DFT results

## Nb2GaC MAX phase in P63/mmc, F substituting for C, 1 in 8
PBEsol results
electronic density of states near the Fermi level (within about 0.4 eV): 0.413 states/eV per atom